Computed values

bare ruthenium(0001), (benzene)(1,3-cyclohexadiene)ruthenium adsorbed, 1.01 nm² of surface per supercell by r2SCAN+rVV10 (remark: crowded by its periodic images; the adsorbed molecule has a nearly broken bond) -> shortest Ru_mol···Ru_surf contact 2.24 angstrom, shortest distance from the molecule's C to the surface's Ru 2.18 angstrom, max. Δd/d$_{0}$ of the molecule's Ru-C bonds on adsorption 113 %, sum of the Bader net atomic charges over the adsorbed molecule -0.78 e